| crystal | symmetry | system | functional | remark | result |
|---|---|---|---|---|---|
| bond-breaking attack by aqueous HF₂⁻, with NH₄⁺ present, on the Si–O bond of the low-k SiOCH model cluster Si(CH₃)(OH)₂–OSi(OH)₃ | - | explicit solvation by 3 extra waters, 1 molar etchant in preassociated form, associative channel, distinct from the lowest channel identified | r²SCAN-D4/SMD//B3LYP-D4 | this method missed its lab check | Gibbs energy barrier at 25 °C (largest rise from the reactants or any minimum reached first) 54.6 kJ/mol |
| magnesium oxide | - | Mg-site Li adjacent to Mg-site Al, lowest-energy structure taken separately for each charge | HSEsol | not checked against measurements | relaxation volume (charge 0) -4.8 Å³; slope of the formation energy with tensile biaxial strain in the (001) plane (charge 0, minimum over orientations) 69 meV/%; slope of the formation energy with tensile biaxial strain in the (001) plane (charge 0, maximum over orientations) 77 meV/%; slope of the formation energy with tensile strain under uniaxial stress along [110] (charge 0, minimum over orientations) 30 meV/%; slope of the formation energy with tensile strain under uniaxial stress along [110] (charge 0, maximum over orientations) 42 meV/% |
| low-cristobalite SiO₂(101) (single-silanol coverage: 4.9 nm⁻²) | - | band of the scissor of NH2 bonded to N (one mode per cell) at the reacting site after the step O-MoCl4* + N2H4 → O-MoCl3(NHNH2)* + HCl (earlier: MoCl5 binds at O-H and loses Cl as HCl), cell covering 1.6 square nanometres | rev-vdW-DF2 | not checked against measurements; the product may have lower forms | infrared intensity (per cell, field normal to the surface) 6.6 km/mol |
| non-crystalline In–Ga–Zn oxide with [In]:[Ga]:[Zn] = 5:1:6 | - | In atom (bonded to 6 O; 3.74 Å from the defect) at an O vacancy holding two H (charge 0; as two H on metals; the missing O was bonded to 1 In and 2 Zn; nearest metals Zn at 1.9 Å, In at 2.1 Å, Zn at 2.1 Å, Zn at 2.8 Å and Zn at 3.0 Å) | LAK on r²SCAN geometries | such values missed their lab check, which had only other elements; a learned potential made the glass; includes a lasting rearrangement of the glass | quadrupole coupling C_Q of ¹¹⁵In 120 MHz |
| a-HfO₂ terminated by OH at an areal density of 6.7 nm⁻² | - | band of the torsion of OH bonded to Hf (one mode per cell) at the reacting site before the step O-H* + HfCl4 → O-HfCl3* + HCl, cell covering 1.2 square nanometres | r²SCAN+rVV10 | such values missed their lab check in r2SCAN+rVV10; one small patch, and a learned potential made the glass | harmonic wavenumber 676 cm-1; harmonic wavenumber with D in place of H 472 cm-1 |
| reaction Ir(CH2CHCHCH2)(Cp)* + O* → Ir(CH2CHCHCH2)* + cyclo[CH(O)CHCHCHCH]* on Ir(100) | - | - | harmonic transition-state theory on r²SCAN+rVV10//rev-vdW-DF2 | the same calculation in rev-vdW-DF2 missed its lab check on barriers; the path may rise further; only an estimate, as no saddle converged | log10 of the forward rate constant in s⁻¹ (200 °C, per site at unit coverages) 9.1; log10 of the forward rate constant in s⁻¹ (300 °C, per site at unit coverages) 9.6; log10 of the forward rate constant in s⁻¹ (400 °C, per site at unit coverages) 10.0; log10 of the backward rate constant in s⁻¹ (300 °C, per site at unit coverages) -22.4 |
| perovskite SrTiO3 with 2 Er for Ti and 1 O vacancy in 8 formula units | - | lowest arrangement found, stress-free, space group P1, pseudocubic axes a ≤ b ≤ c | DFT-LDA | the same calculation in PBEsol on the r2SCAN+rVV10 structure missed its lab check | optical permittivity along a 5.03; optical permittivity along b 5.17; optical permittivity along c 4.84 |
| ditungsten carbide | P3̄1m | vacancy-assisted Pt migration, occupying the W lattice site, associated with a missing W atom | DFT (r2SCAN) | not checked against measurements; activation energies built on it missed their lab check | migration barrier (in all three dimensions) 2.89 eV |
| amorphous In-Ga-O with In:Ga = 1:5 | - | O atom (neighbours Ga at 1.87 Å (which has 4 O), Ga at 1.88 Å (4 O), Ga at 1.90 Å (4 O)), lower-energy rearrangement of defect-free quenched sample 3, with a broadening of 1 eV, photon energies calibrated to the peak measured for ZnO | r²SCAN with a full core hole | not checked against measurements; a learned potential made the glass | peak cross-section of the O K-edge absorption (1st of 3 peaks) 1.15 Mb; peak cross-section of the O K-edge absorption (2nd of 3 peaks) 1.14 Mb; peak cross-section of the O K-edge absorption (3rd of 3 peaks) 1.08 Mb |
| gas-phase protolysis WHCp2(OH) + H2O → WCp2(OH)2 + H2 | - | - | PW6B95-D3(BJ)//ωB97X-D3(BJ) | the same calculation in ωB97M-V missed its lab check on transition metals' reaction enthalpies | reaction enthalpy at 298 K 1.2 kJ/mol |
| Ni(PF₃)₄* on Ni/Si-terminated NiSi(111) precovered with 7.8 Ni*/nm² | - | 1.54 nm² of surface per periodic cell | r²SCAN+rVV10//rev-vdW-DF2 | the same calculation in rev-vdW-DF2 missed its lab check on clean surfaces; an adsorbed state may be short-lived; it binds differently on the clean surface | change in adsorption energy from the clean surface (positive if weaker) -0.41 eV |
| titanium trialuminide | I4/mmm | unsupported nanowire of diameter 1.29 nm with its axis along [100], made, Al3Ti-type (D022), 32 atoms per axial period, composition Al₂₄Ti₈, 300 K, transport along the wire | PBEsol on rescaled r²SCAN geometries | not checked against measurements | ballistic conductance (Fermi level shifted by -0.2 eV) 7.05 G₀; ballistic conductance (Fermi level shifted by -0.1 eV) 6.56 G₀; ballistic conductance (Fermi level shifted by +0.1 eV) 5.36 G₀; ballistic conductance (Fermi level shifted by +0.2 eV) 5.00 G₀ |
| a-SiOₓ (x = 1.75, Si₄₀O₇₀ model) | - | reaction Si-O + HBr → Si-Br + H-O of one molecule with one Si-O bond, at a typical bond of length 1.63 Å, where the Si under attack has 3 O and 1 Si neighbors and the departing O has 2 Si, at 147° to the bond | transition-state theory on r²SCAN+rVV10 | not checked against measurements; the glass is a bond-switching model; the attacked bond doesn't fully break; a higher saddle may lie on the way; no tunnelling or back reaction | log10 of the prefactor in s⁻¹ (including the zero-point term, 900 °C) 13.0 |
| Tm-doped monoclinic ZrO₂ (P21/c) with Tm on 12.5% of cation sites and charge-compensating vacancies on 3.12% of O sites | - | zero stress, one Zr₂₈Tm₄O₆₂ special quasirandom structure (SQS) | DFT-LDA | not checked against measurements | energy relative to the polar Pca21 phase -17.3 meV per formula unit |
| VOCl₂ + CH₃Cl abstraction channel of the gas-phase VOCl₃ + CH₃ reaction | - | - | r²SCAN-D4//ωB97X-D3(BJ) | the same calculation in ωB97M-V missed its lab check on activation energies; the saddle lies below the separated products | activation enthalpy at 298 K (from separated reactants, doublet path) 0.1 kJ/mol |
| Al(CH3CH(CH2)CH3)(acac) adsorbed on Al-terminated NiAl(100) | - | acac: acetylacetonate | optB88-vdW//rev-vdW-DF2 | the same calculation in rev-vdW-DF2 missed its lab check | formation energy (against Al(s), CH4(g), H2O(g) and H2(g)) 2.38 eV |
| gaseous CdS | - | name: cadmium monosulfide | G0W0@ωB97X-D3(BJ)//ωB97X-D3(BJ) | not checked against measurements | binding energy of occupied level 2 (counted from the highest, with levels of like energy grouped) 10.3 eV; binding energy of occupied level 3 (counted from the highest, with levels of like energy grouped) 18.0 eV; binding energy of occupied level 4 (counted from the highest, with levels of like energy grouped) 19.1 eV; binding energy of occupied level 5 (counted from the highest, with levels of like energy grouped) 20.3 eV |
| 5-atom Sn cluster on Si(100)-(2×1):H with one H on each dimer atom | - | energetically preferred 3D or upright adsorption geometry | r²SCAN+rVV10 | - | shortest Sn-Sn distance within the cluster 2.82 Å; shortest distance to a surface H atom 2.41 Å; net Bader charge on the cluster 0.13 e; net Hirshfeld spin moment on the cluster 0.0 μB; adhesion energy against the free cluster frozen in this shape (positive if bound) 0.60 eV |
| Ru(0001)-(2×2) with 0.25 ML of O in hcp sites | - | C atom (in a molecule with no bond to the surface; bonded to 3 H and Si; C-Si 1.86 Å; one of 2 alike) of intact adsorbed SiMe3(OEt), adsorbate coverage of 0.99 per nm² | RPBE ΔSCF on r²SCAN+rVV10 geometries | not checked against measurements; the hole is probably overscreened in this small cell | core-level C 1s binding-energy shift (relative to C bonded to 3 H and Si in gaseous SiMe3(OEt), after adding the adsorbate-free surface's work function) -0.16 eV |
| gas-phase dissociative ionization e⁻ + SbCl2(NHtBu) → SbCl(NHtBu) + Cl⁺ + 2 e⁻ | - | - | CCSD(T)//ωB97X-D3(BJ) | not checked against measurements | thermochemical threshold energy at 0 K 16.39 eV |
| a-GeSe | - | reaction Ge-Ge + CH3OH → Ge-OCH3 + H-Ge of one molecule with one Ge-Ge bond, one 2.6 Å bond taken as representative, with the attacked Ge bonded to 3 Se and 1 Ge and the leaving Ge bonded to 2 Se and 1 Ge at angles of 94° and 103° to the bond | r²SCAN on r²SCAN+rVV10 geometries | barely checked against measurements; a learned potential made the glass; probably about 0.2 eV too low, to judge by coupled cluster on molecules; the attacked bond doesn't fully break | transition-state energy (relative to the free gas and the empty glass) 2.55 eV; activation barrier (from the molecule's lowest state beside the bond) 2.00 eV |
| Cu substituting for Co at the Σ9 (221)[1-10] symmetric tilt grain boundary in fluorite CoSi2 | - | substituting for Co 0.6 Å from the boundary plane, one solute atom per 1.27 nm² | DFT (r2SCAN) | not checked against measurements | segregation energy from a substitutional site in bulk CoSi2 (negative if bound) -0.05 eV |
| clean Mo(110) | - | ordered monolayer of the carboxylic acid C7H5F9O2 (R-COOH → RCOO* + ½ H2, R = 1H,1H,2H,2H-perfluorohexyl), 3.58 molecules/nm², 1 per cell | r²SCAN+rVV10 on rev-vdW-DF2 geometries | not checked against measurements | work function of the uncoated surface 4.76 eV |
| amorphous In₂O₃ | - | 18 O atoms (those within 4 Å of the defect) at an O vacancy holding two H (charge 0; as two H on metals; the missing O was bonded to 4 In; nearest metals In at 2.1 Å, In at 2.2 Å, In at 2.4 Å, In at 2.9 Å and In at 3.9 Å) | DFT (r2SCAN) | not checked against measurements; a learned potential made the glass | mean initial-state O 1s binding-energy shift (relative to the same atoms without the defect) -0.08 eV |